Calculated properties

Al–O bond cleavage in Al(OH)F(H2O)-OAl(OH)2(H2O) (a cluster model of Al2O3) by HF in aqueous solution, 3 extra explicit H2O, [etchant] = 1 M, incoming ligand coordinates to the metal first / ωB97M-V/C-PCM//B3LYP-D4 (remark: this method missed its lab check; the change with temperature is unreliable; the metal has fewer neighbors than in many solids, so may react far more easily than its film; the metal may hold too few waters; ωB97M-V's barriers on metals are below measured ones; forms with a further bridge, which can be much lower, were left out) / log10 of the per-bond transition state theory rate in s⁻¹ at 80 °C in 1 M etchant: 4.4